Simulation summary

Compound	System	Functional	Remark	Peak cross-section of the O K-edge absorption (1st of 2 peaks) [Mb]	Peak cross-section of the O K-edge absorption (2nd of 2 peaks) [Mb]
amorphous InGaZnO4 quenched at 3 K/ps	O atom (neighbours Ga at 1.84 Å (which has 4 O), Ga at 1.86 Å (4 O), In at 2.19 Å (5 O)), defect-free, quenched sample 2, 1 eV broadening, energy scale calibrated to ZnO's measured peak	LAK with a full core hole on r2SCAN geometries	not checked against measurements; a learned potential made the glass	1.15	0.41